Calculations on the reaction O-[C8H11O2Si]* + Ru(EtCp)2 → O-Ru(EtCp)* + [C8H11O2Si]EtCp (Ru(EtCp)2 = bis(ethylcyclopentadienyl)ruthenium) at a full inhibitor layer of trimethoxy(phenyl)silane (bound by SiPh(OMe)3 + H* → SiC8H11O2* + CH4O; 2.1 per nm²) on non-crystalline SiO$_2$ with 4.1 surface OH groups per square nanometer (cell footprint 1.45 nm², gas pressure set to 10 Pa) with transition-state theory on r2SCAN+rVV10 (remark: not checked against measurements; a higher saddle may lie on the way; from a constrained structure, not a true saddle; one patch of a glass that a learned potential made; the slab has a lower form; with estimated vibrations) yield a log10 of the pre-exponential factor for the reaction from the adsorbed state in s⁻¹ at 250 °C of 11.1 and a log10 of the rate constant from the adsorbed state in s⁻¹ at 250 °C of -26.8. Calculations on the reaction Ru(dmbd)(CO)3 → C9H9O3Ru* + H* (by C-H scission; Ru(dmbd)(CO)3 = tricarbonyl(2,3-dimethylbutadiene)ruthenium) at a full inhibitor layer of butylphosphonic acid (bound by BuPO3H2 → PC4H10O3* + ½ H2; 5.7 per nm²), less one molecule per cell, on bare Ru(0001) (1.57 nm² cell, gas at 10 Pa) with transition-state theory on r2SCAN+rVV10 (remark: not checked against measurements; from a constrained structure, not a true saddle; the reference layer relaxed to a lower form; with estimated vibrations) yield a log10 of the pre-exponential factor for the reaction from the adsorbed state in s⁻¹ at 250 °C of 11.7 and a log10 of the rate constant from the adsorbed state in s⁻¹ at 250 °C of -22.3. Calculations on the reaction SiMe3(NHSiMe3) → hmds* + H* (by N-H scission; SiMe3(NHSiMe3) = hexamethyldisilazane) on clean (110) surface of tungsten (cell footprint 1.13 nm², gas pressure set to 10 Pa) with transition-state theory on r2SCAN+rVV10 (remark: this method missed its lab check on sticking probabilities; with estimated vibrations) yield a log10 of the pre-exponential factor for the reaction from the adsorbed state in s⁻¹ at 250 °C of 12.4 and a log10 of the rate constant from the adsorbed state in s⁻¹ at 250 °C of 6.8.